formula; system; functional; remark; result
aminated (001) surface of monoclinic HfO₂ with bridging NH₂ and OH densities of 3.8 and 3.8 nm⁻², respectively; reaction O-H* + Ru(tmm)(CO)3 → O-Ru(CO)3(tmm·H)* (Ru(tmm)(CO)3 = tricarbonyl(trimethylenemethane)ruthenium), 1.06 nm² supercell; HSE06-D3(BJ)//r²SCAN+rVV10; "not checked against measurements; the slab has a lower form"; ΔE_r for forming the adsorbed products from the non-interacting reactants -0.68 eV
bare TiN(100); "reaction MoCl5 → MoCl4* + Cl* at a full inhibitor layer of iodoethane (bound by EtI → C2H5* + I*; 1.7 per nm²), less one molecule per cell,, 1.78 nm² cell, gas at 10 Pa"; transition-state theory on rev-vdW-DF2//r²SCAN+rVV10; "not checked against measurements; an unconfirmed saddle; its electronic state is in doubt; the inhibitors move aside, over an unknown barrier; with estimated vibrations"; "Arrhenius activation energy of the reaction from the adsorbed state at 400 °C 1.06 eV; log10 of the first-order rate constant for reaction of the adsorbed species, in s⁻¹, at 400 °C 5.3; log10 k_r (reverse reaction, k_r in s⁻¹) at 400 °C 3.7; log₁₀ of the forward reaction rate per surface site (s⁻¹) at 400 °C, back reaction ignored 4.1"
bare cubic TaN(100), distorted; "reaction Si(nPr)(OMe)3 → C6H15O3Si* + H* (by C-H scission, with the H going to the surface's N; Si(nPr)(OMe)3 = trimethoxy(propyl)silane), 1.54 nm² cell, gas at 10 Pa"; transition-state theory on rev-vdW-DF2//r²SCAN+rVV10; "this method missed its lab check on sticking probabilities; a structure isn't fully relaxed; its electronic state is in doubt; the ideal slab's distortion is peculiar to this cell; the product can fall back, so it assumes a further step that takes 1 s; with estimated vibrations"; "log10(net TOF / s⁻¹) at 150 °C, without competing reactions -8.1; log10(net TOF / s⁻¹) at 250 °C, without competing reactions -6.9; log10(net TOF / s⁻¹) at 350 °C, without competing reactions -6.0; log10(net TOF / s⁻¹) at 450 °C, without competing reactions -5.4"
Ru(0001) at full monolayer H* coverage on fcc sites; reaction Ru(tmm)(CO)3 → Ru(tmm)(CO)2* + CO* (Ru(tmm)(CO)3 = tricarbonyl(trimethylenemethane)ruthenium), 1.01 nm² supercell; r²SCAN+rVV10; -; transition-state Bader charge of the reacting C atom 0.88 e
amorphous Al2O3 with 7.2 OH per nm²; reaction SiH3Cl → SiH3* + Cl* (with one of the surface's OH pulled off it and onto the Si in the product's settled form, so that the unit has no bond to the surface), 1.11 nm² cell; ωB97M-V//r²SCAN+rVV10; "not checked against measurements; a product has no bond to the surface, and might desorb; one patch of a glass that a learned potential made; the slab has a lower form"; energy change from isolated reactants to adsorbed products, surface annealed -1.05 eV
bare W(110) surface; "reaction MoOF4 → MoOF4* (between the inhibitors) at a full inhibitor layer of butanethiol (bound by BuSH → C4H9S* + ½ H2; 6.1 per nm²), less one molecule per cell,, 1.48 nm² supercell"; rev-vdW-DF2//r²SCAN+rVV10; "not checked against measurements; the reference layer relaxed to a lower form"; ΔE_r for forming the adsorbed products from the non-interacting reactants -2.34 eV
OH/H-terminated Si(100)-(2×1) (one of each per dimer, all OH on the same side of the dimer row); "reaction Ru(tmm)(CO)3 → Ru(tmm)(CO)2* + CO (Ru(tmm)(CO)3 = tricarbonyl(trimethylenemethane)ruthenium) at a full inhibitor layer of (dimethylamino)trimethylsilane (bound by SiMe3(NMe2) + H* → SiC3H9* + C2H7N; 3.4 per nm²), less one molecule per cell,, 1.18 nm² surface unit cell, gas-phase pressure of 10 Pa"; transition-state theory on rev-vdW-DF2//r²SCAN+rVV10; "not checked against measurements; from a constrained structure, not a true saddle; with estimated vibrations"; "Arrhenius activation energy of the reaction from the adsorbed state at 250 °C 2.04 eV; log10 of the first-order rate constant for reaction of the adsorbed species, in s⁻¹, at 250 °C -6.4; log10 k_r (reverse reaction, k_r in s⁻¹) at 250 °C 11.1; log10 γ (γ = reaction probability per collision) at 250 °C -18.3"
hydroxylated wurtzite ZnO(0001), with 5.6 bridging OH per nm²; MoCl5 adsorbed, 1.08 nm² cell; transition-state theory on r²SCAN+rVV10; "not checked against measurements; includes a rearrangement of the surface; the polar slab has an unscreened field"; "E_a(molecular desorption, 250 °C) in the Arrhenius rate law 4.68 eV; log10 of the prefactor of molecular desorption in s⁻¹ at 250 °C 17.9; log10 of the molecular desorption rate constant in s⁻¹ at 150 °C -37.9; log10 of the molecular desorption rate constant in s⁻¹ at 250 °C -27.2; log10 of the molecular desorption rate constant in s⁻¹ at 350 °C -20.0; log10 of the molecular desorption rate constant in s⁻¹ at 450 °C -14.7"
amorphous MoO3 with 4.1 OH per nm² (a model of molybdenum's native oxide); "MoCl5 adsorbed on a full inhibitor layer of (dimethylamino)trimethylsilane (bound by SiMe3(NMe2) + H* → SiC3H9* + C2H7N; 2.7 per nm²), less one molecule per cell,, 1.46 nm² cell"; transition-state theory on HSE06-D3(BJ)//r²SCAN+rVV10; "not checked against measurements; one patch of a glass that a learned potential made; with estimated vibrations"; "E_a(molecular desorption, 400 °C) in the Arrhenius rate law 1.11 eV; log10 of the molecular desorption rate constant in s⁻¹ at 250 °C 6.6; log10 of the molecular desorption rate constant in s⁻¹ at 400 °C 9.0; log10 of the molecular desorption rate constant in s⁻¹ at 550 °C 10.5"
amorphous SiO₂ surface bearing 4.1 OH groups per nm²; "reaction O-H* + MoCl5 → O-MoCl4* + HCl at a full inhibitor layer of phenol (bound by phenol + OH* → C6H5O* + H2O; 4.1 per nm²), less one molecule per cell,, 1.45 nm² surface unit cell, gas-phase pressure of 10 Pa"; transition-state theory on optB88-vdW//r²SCAN+rVV10; "not checked against measurements; one patch of a glass that a learned potential made; the slab has a lower form; with estimated vibrations"; log10 of the first-order rate constant for reaction of the adsorbed species, in s⁻¹, at 400 °C -4.8
bare Ir(111); "reaction [C4H9S]* + MoO2Cl2 → Cl* + [C4H9S]MoO2Cl at a full inhibitor layer of butanethiol (bound by BuSH → C4H9S* + ½ H2; 5.7 per nm²), 1.59 nm² cell, gas at 10 Pa"; transition-state theory on rev-vdW-DF2//r²SCAN+rVV10; "not checked against measurements; from a constrained structure, not a true saddle; the top may be a constrained point on the way into the layer; with estimated vibrations"; "Arrhenius activation energy of the reaction from the adsorbed state at 400 °C 2.57 eV; log10 of the first-order rate constant for reaction of the adsorbed species, in s⁻¹, at 400 °C -7.1; log10 γ (γ = reaction probability per collision) at 400 °C -20.8"
clean (110)-oriented NiAl surface; "reaction Ru(tmm)(CO)3 → C7H5O3Ru* + H* (by C-H scission; Ru(tmm)(CO)3 = tricarbonyl(trimethylenemethane)ruthenium), 0.92 nm² supercell"; RPBE//r²SCAN+rVV10; "r2SCAN+rVV10 missed its lab check on barriers; a higher saddle may lie on the way; the adsorbed molecule has a nearly broken bond"; activation energy from the adsorbed state 0.86 eV
Cu(100), with half a layer of Cl in fourfold hollows (c(2×2)) versus amorphous HfO2 with 6.7 OH per nm²; initial uptake of MoO2Cl2 with no inhibitor, 10 Pa precursor partial pressure; transition-state theory on r²SCAN+rVV10 (no better than guessing on published processes); "this method missed its lab check on sticking probabilities; first steps on ideal surfaces, not a film's selectivity; one patch of a glass that a learned potential made; the limits are for a further step that takes 1 s or no time; this approach missed its lab check on selectivity; uptake on Cl-covered Cu is rough"; "lower bound of the common logarithm of the ratio of the uptake rate on Cl-covered Cu to that on HfO₂ at 250 °C -21.0; lower bound of the common logarithm of the ratio of the uptake rate on Cl-covered Cu to that on HfO₂ at 400 °C -19.9; lower bound of the common logarithm of the ratio of the uptake rate on Cl-covered Cu to that on HfO₂ at 550 °C -19.2; upper-bound estimate of lg[R(Cl-covered Cu)/R(HfO₂)], T = 250 °C -9.5; upper-bound estimate of lg[R(Cl-covered Cu)/R(HfO₂)], T = 400 °C -8.4; upper-bound estimate of lg[R(Cl-covered Cu)/R(HfO₂)], T = 550 °C -7.7"
bare Cu(111) surface; "reaction Ru(tmm)(CO)3 → Ru(tmm)(CO)2* + CO* (Ru(tmm)(CO)3 = tricarbonyl(trimethylenemethane)ruthenium) at a full inhibitor layer of octylphosphonic acid (bound by OctPO3H2 → PC8H18O3* + ½ H2; 5.4 per nm²), 1.48 nm² surface unit cell, gas-phase pressure of 10 Pa"; transition-state theory on rev-vdW-DF2//r²SCAN+rVV10; "not checked against measurements; a surface atom is drawn up, over an unknown barrier; from a constrained structure, not a true saddle; the inhibitors move aside, over an unknown barrier; with estimated vibrations"; log10 of the first-order rate constant for reaction of the adsorbed species, in s⁻¹, at 250 °C -52.0
bare C54 TiSi₂(001) surface; (benzene)(1,3-cyclohexadiene)ruthenium adsorbed, 1.57 nm² surface unit cell, gas-phase pressure of 10 Pa; transition-state theory on optB88-vdW//r²SCAN+rVV10; "not checked against measurements; the adsorbed molecule has a nearly broken bond; the slab has a lower form"; base-10 logarithm of the equilibrium fractional coverage of the intact adsorbate at 250 °C, without reactions 0.0
hydroxylated rutile SnO₂(110), with 4.7 terminal OH and 4.7 bridging OH per nm²; tricarbonyl(2,3-dimethylbutadiene)ruthenium adsorbed, 1.29 nm² supercell; r²SCAN+rVV10; sensitive to the slab's thickness; "closest H···H contact between the adsorbed molecule and the surface 2.08 angstrom; Bader charge of the adsorbate 0.02 e"
bare tetragonal W2N(001), of the β-Mo2N type; reaction Hf(NMe2)4 → Hf(NMe2)3* + NMe2* (Hf(NMe2)4 = tetrakis(dimethylamido)hafnium), 1.46 nm² cell; optB88-vdW//r²SCAN+rVV10; "not checked against measurements; its electronic state is in doubt; the slab has a lower form"; ΔE_r for forming the adsorbed products from the non-interacting reactants -3.86 eV
H-terminated 4H-SiC(0001) (one H per surface Si atom); reaction Si-H* + MoCl5 → Si-MoCl4* + HCl, 0.98 nm² surface unit cell, gas-phase pressure of 10 Pa; transition-state theory on HSE06-D3(BJ)//r²SCAN+rVV10; "r2SCAN+rVV10 missed its lab check on sticking probabilities; from a constrained structure, not a true saddle; on the hexagonally stacked one of this polytype's two terraces; with estimated vibrations"; "log10(net TOF / s⁻¹) at 150 °C, without competing reactions -12.7; log10(net TOF / s⁻¹) at 250 °C, without competing reactions -10.4; log10(net TOF / s⁻¹) at 350 °C, without competing reactions -8.8; log10(net TOF / s⁻¹) at 450 °C, without competing reactions -7.7"
bare Rh(111) surface; "reaction [C5H14NSi]* + Ru(EtCp)2 → EtCp* + [C5H14NSi]Ru(EtCp)* (Ru(EtCp)2 = bis(ethylcyclopentadienyl)ruthenium) at a full inhibitor layer of (dimethylamino)trimethylsilane (bound by SiMe3(NMe2) → SiC5H14N* + ½ H2; 2.0 per nm²), 0.99 nm² surface unit cell, gas-phase pressure of 10 Pa"; transition-state theory on rev-vdW-DF2//r²SCAN+rVV10; "not checked against measurements; crowded by its periodic images; from a constrained structure, not a true saddle; its electronic state is in doubt; r2SCAN+rVV10's magnetism here may be an artefact; with estimated vibrations"; log10 of the first-order rate constant for reaction of the adsorbed species, in s⁻¹, at 250 °C -45.5
bare Pt(111); "reaction Ru(tmm)(CO)3 → Ru(tmm)(CO)3* (between the inhibitors; Ru(tmm)(CO)3 = tricarbonyl(trimethylenemethane)ruthenium) at a full inhibitor layer of pyridine (bound by pyridine → C5H4N* + ½ H2; 4.2 per nm²), less one molecule per cell,, 1.67 nm² cell"; optB88-vdW//r²SCAN+rVV10; "not checked against measurements; the inhibitors move aside, over an unknown barrier; the top may be a constrained point on the way into the layer"; "transition-state energy referenced to the reactants at infinite separation 0.53 eV; activation energy from the adsorbed state 1.25 eV"
hydroxylated (0001) surface of hexagonal La₂O₃ with 10.0 OH groups per nm²; "tetrakis(dimethylamido)hafnium adsorbed on a full inhibitor layer of aniline (bound by aniline + OH* → C6H6N* + H2O; 3.3 per nm²), less one molecule per cell,, 1.20 nm² surface unit cell, gas-phase pressure of 10 Pa"; transition-state theory on ωB97M-V//r²SCAN+rVV10; "not checked against measurements; the slab has a lower form; the surface has many forms, and lower ones may exist; with estimated vibrations"; base-10 logarithm of the equilibrium fractional coverage of the intact adsorbate at 250 °C, without reactions -6.0
GaN(0001), with OH on three in four of the top Ga atoms and H2O on the rest; reaction Ru(tmm)(CO)3 → Ru(tmm)(CO)2* + CO (Ru(tmm)(CO)3 = tricarbonyl(trimethylenemethane)ruthenium), 1.05 nm² cell, gas at 10 Pa; transition-state theory on rev-vdW-DF2//r²SCAN+rVV10; "this method missed its lab check on sticking probabilities; the polar slab has an unscreened field; the slab has a lower form"; "Arrhenius activation energy of the reaction from the adsorbed state at 250 °C 1.70 eV; log10 of the first-order rate constant for reaction of the adsorbed species, in s⁻¹, at 250 °C -3.3; log10 k_r (reverse reaction, k_r in s⁻¹) at 250 °C 9.0; log10 γ (γ = reaction probability per collision) at 250 °C -17.3"
bare Mo(110) surface; "MoO2Cl2 adsorbed on a full inhibitor layer of octylphosphonic acid (bound by OctPO3H2 → PC8H18O3* + ½ H2; 5.9 per nm²), less one molecule per cell,, 1.54 nm² surface unit cell, gas-phase pressure of 10 Pa"; transition-state theory on r²SCAN+rVV10; "not checked against measurements; it binds more strongly between the inhibitors; the reference layer relaxed to a lower form; with estimated vibrations"; base-10 logarithm of the equilibrium fractional coverage of the intact adsorbate at 400 °C, without reactions -6.8
wurtzite CoO(0001) with 5.7 bridging OH per nm² (a model of cobalt's native oxide); "reaction C6H11O* + H* → C6H12O at a full inhibitor layer of 3-hexyne (bound by hexyne + H* → C6H11*; 2.8 per nm²), 1.40 nm² cell"; HSE06-D3(BJ)//r²SCAN+rVV10; r2SCAN+rVV10 missed its lab check on layers' densities and losses; "reaction energy with products adsorbed 1.71 eV; E_rxn, separated final state 2.61 eV; energy of desorption of the volatile product 0.91 eV"
model native oxide of copper, Cu₂O(100) with 5.6 bridging OH per nm², holding the surface product of O-H* + WCl₅ → O-WCl₄* + HCl; H2 adsorbed, 1.43 nm² supercell; r²SCAN+rVV10; -; "minimum H(molecule)–W(surface) distance 2.25 angstrom; Bader charge of the adsorbate 0.02 e"
NH₂/NH-terminated amorphous Si₃N₄ (4.3 NH₂/nm², 4.3 NH/nm²); "reaction [C6H5O]* + Hf(NMe2)4 → NMe2* + [C6H5O]Hf(NMe2)3 (Hf(NMe2)4 = tetrakis(dimethylamido)hafnium) at a full inhibitor layer of phenol (bound by phenol → C6H5O* + H*; 1.7 per nm²), 1.16 nm² supercell"; rev-vdW-DF2//r²SCAN+rVV10; "not checked against measurements; from a constrained structure, not a true saddle; its edge-sharing tetrahedra may be unusually reactive; one patch of a glass that a learned potential made; the slab has a lower form"; "transition-state energy referenced to the reactants at infinite separation 1.03 eV; activation energy from the adsorbed state 2.01 eV"